| Compound | Theory | Remark | Result |
|---|---|---|---|
| WSeTe/PtTeSe heterobilayer | HSE06 with r2SCAN's spin-orbit shift | unreliable, as it has next to no gap | calculated band gap E_g of PtTeSe 1.131 eV; calculated band gap E_g of WSeTe 1.493 eV |
| GeSe/HgI2 heterobilayer | HSE06 with r2SCAN's spin-orbit shift | - | calculated band gap E_g of HgI2 2.560 eV; calculated band gap E_g of GeSe 1.819 eV |
| WSeS/HfS2 heterobilayer | HSE06 with r2SCAN's spin-orbit shift | - | calculated band gap E_g of HfS2 2.007 eV; calculated band gap E_g of WSeS 1.904 eV |
| HfS2 on WS2 | HSE06 with r2SCAN's spin-orbit shift | - | calculated band gap E_g of WS2 2.044 eV; calculated band gap E_g of HfS2 2.007 eV |
| GeH/PtSTe heterobilayer | HSE06 with r2SCAN's spin-orbit shift | - | calculated band gap E_g of PtSTe 1.230 eV; calculated band gap E_g of GeH 1.952 eV |
| WSe2 on Mo0.25W0.75Se2 | HSE06 with r2SCAN's spin-orbit shift | - | calculated band gap E_g of Mo0.25W0.75Se2 1.741 eV; calculated band gap E_g of WSe2 1.720 eV |
| GeI2 on MoTe2 | HSE06 with r2SCAN's spin-orbit shift | - | calculated band gap E_g of MoTe2 1.367 eV; calculated band gap E_g of GeI2 2.665 eV |
| GeI2/PdS2 heterobilayer | HSE06 with r2SCAN's spin-orbit shift | - | calculated band gap E_g of PdS2 2.214 eV; calculated band gap E_g of GeI2 2.665 eV |
| MoxW1−xTe2 (x = 0.25)/BiOBr heterobilayer | HSE06 with r2SCAN's spin-orbit shift | unreliable, as it has next to no gap | calculated band gap E_g of BiOBr 3.083 eV; calculated band gap E_g of Mo0.25W0.75Te2 1.223 eV |
| GaGeTe/SnS heterobilayer | HSE06 with r2SCAN's spin-orbit shift | - | calculated band gap E_g of SnS 2.126 eV; calculated band gap E_g of GaGeTe 1.585 eV |
| InSe/PtSSe heterobilayer | HSE06 with r2SCAN's spin-orbit shift | - | calculated band gap E_g of PtSSe 2.111 eV; calculated band gap E_g of InSe 2.388 eV |
| MoO3/ZrNCl heterobilayer | HSE06 with r2SCAN's spin-orbit shift | unreliable, as it has next to no gap | calculated band gap E_g of ZrNCl 2.881 eV; calculated band gap E_g of MoO3 3.037 eV |
| MgAl2S4 on Sb2Te3 | HSE06 with r2SCAN's spin-orbit shift | - | calculated band gap E_g of Sb2Te3 0.718 eV; calculated band gap E_g of MgAl2S4 3.018 eV |
| PtTeSe/Sb2Te3 heterobilayer | HSE06 with r2SCAN's spin-orbit shift | - | calculated band gap E_g of Sb2Te3 0.718 eV; calculated band gap E_g of PtTeSe 1.131 eV |
| PdS2 on MoTeSe | HSE06 with r2SCAN's spin-orbit shift | - | calculated band gap E_g of MoTeSe 1.592 eV; calculated band gap E_g of PdS2 2.214 eV |
| MoSeS on MoS2 | HSE06 with r2SCAN's spin-orbit shift | - | calculated band gap E_g of MoS2 2.074 eV; calculated band gap E_g of MoSeS 1.938 eV |
| GaS on InSe | HSE06 with r2SCAN's spin-orbit shift | - | calculated band gap E_g of InSe 2.388 eV; calculated band gap E_g of GaS 3.297 eV |
| MoTeSe on PtSe2 | HSE06 with r2SCAN's spin-orbit shift | - | calculated band gap E_g of PtSe2 1.741 eV; calculated band gap E_g of MoTeSe 1.592 eV |
| SnS on MoSe2 | HSE06 with r2SCAN's spin-orbit shift | - | calculated band gap E_g of MoSe2 1.795 eV; calculated band gap E_g of SnS 2.126 eV |
| Mo0.75W0.25S2 on PtSeTe | HSE06 with r2SCAN's spin-orbit shift | - | calculated band gap E_g of PtSeTe 1.131 eV; calculated band gap E_g of Mo0.75W0.25S2 2.064 eV |
| MoTeSe on PtTeS | HSE06 with r2SCAN's spin-orbit shift | - | calculated band gap E_g of PtTeS 1.230 eV; calculated band gap E_g of MoTeSe 1.592 eV |
| Mo0.25W0.75Se2 on MoS2 | HSE06 with r2SCAN's spin-orbit shift | - | calculated band gap E_g of MoS2 2.074 eV; calculated band gap E_g of Mo0.25W0.75Se2 1.741 eV |
| WSeS on MoSSe | HSE06 with r2SCAN's spin-orbit shift | - | calculated band gap E_g of MoSSe 1.938 eV; calculated band gap E_g of WSeS 1.904 eV |
| MoSSe/PtSeS heterobilayer | HSE06 with r2SCAN's spin-orbit shift | - | calculated band gap E_g of PtSeS 2.111 eV; calculated band gap E_g of MoSSe 1.938 eV |
| WSeTe/PtSTe heterobilayer | HSE06 with r2SCAN's spin-orbit shift | - | calculated band gap E_g of PtSTe 1.230 eV; calculated band gap E_g of WSeTe 1.493 eV |
| MoSTe/MoTeSe heterobilayer | HSE06 with r2SCAN's spin-orbit shift | - | calculated band gap E_g of MoTeSe 1.592 eV; calculated band gap E_g of MoSTe 1.490 eV |
| arsenene/Sb2Te2Se heterobilayer | HSE06 with r2SCAN's spin-orbit shift | - | calculated band gap E_g of Sb2Te2Se 0.762 eV; calculated band gap E_g of arsenene 2.117 eV |
| PtTe2/MoxW1−xTe2 (x = 0.25) heterobilayer | HSE06 with r2SCAN's spin-orbit shift | - | calculated band gap E_g of Mo0.25W0.75Te2 1.223 eV; calculated band gap E_g of PtTe2 0.646 eV |
| SnSe2/MgAl2S4 heterobilayer | HSE06 with r2SCAN's spin-orbit shift | - | calculated band gap E_g of MgAl2S4 3.018 eV; calculated band gap E_g of SnSe2 1.452 eV |
| In2Se3-tet/In2Se3-oct heterobilayer | HSE06 with r2SCAN's spin-orbit shift | unreliable, as it has next to no gap | calculated band gap E_g of In2Se3-oct 1.504 eV; calculated band gap E_g of In2Se3-tet 1.504 eV |
| WSSe/GaTe heterobilayer | HSE06 with r2SCAN's spin-orbit shift | - | calculated band gap E_g of GaTe 2.105 eV; calculated band gap E_g of WSSe 1.904 eV |
| WTe2/MoxW1−xTe2 (x = 0.75) heterobilayer | HSE06 with r2SCAN's spin-orbit shift | - | calculated band gap E_g of Mo0.75W0.25Te2 1.328 eV; calculated band gap E_g of WTe2 1.139 eV |